Computed values

SevenNet-0 (machine-learned potential) predicts that SrO2 (Cmcm, no. 63) has an energy of formation of -1.9 eV per atom. As measured, SrO2 (I4/mmm) has a formation enthalpy of -153.6 kcal/mol (298 K). vdW-DF-cx gives LiInAu2B4C4 (P-3m1, no. 164) (superlattice with a 1 + 1 repeat) (remark: doubtful: it includes the strain energy of another functional's geometry) an energy of formation of 0.3 eV per atom. PBE gives Zn4TeSeS2 (P-4m2, no. 115) (superlattice with a 2 + 2 repeat) an energy of formation of -0.7 eV per atom. PBEsol gives In2MnAlO6 (P-3m1, no. 164) (superlattice with a 2 + 2 repeat) an energy of formation of -2.0 eV per atom. PBEsol gives TaNbSi2C4 (P3m1, no. 156) (superlattice with a 1 + 1 repeat) an energy of formation of 0.1 eV per atom. revPBE+D3(BJ) gives NaLiMgGeO4 (Cm, no. 8) (superlattice with a 1 + 1 repeat) (remark: doubtful: it includes the strain energy of another functional's geometry) an energy of formation of -2.1 eV per atom. PBEsol gives MoO3 (P4/nmm, no. 129) an energy of formation of -2.0 eV per atom. Measurements on MoO3 (orthorhombic MoO3 type, Pnma) find a formation enthalpy of -180.3 kcal/mol, or -1.955 eV/atom (298 K). PBE predicts that AgCuNiIn (P4/mmm, no. 123) (superlattice with a 2 + 2 repeat) has an energy of formation of 0.0 eV per atom. PBE gives NiAgCu2Al2 (P4mm, no. 99) (superlattice with a 1 + 1 repeat) an energy of formation of -0.2 eV per atom. PBEsol gives Nb6InPt (P-4m2, no. 115) (superlattice with a 2 + 2 repeat) an energy of formation of -0.2 eV per atom. PBE gives In2MgZnSi2N6 (P1, no. 1) (superlattice with a 1 + 1 repeat) (remark: doubtful: it includes the strain energy of another functional's geometry) an energy of formation of -0.6 eV per atom. PET-OMat-S (machine-learned potential) predicts that half-Heusler TiNiSn has an energy of formation of -0.5 eV per atom.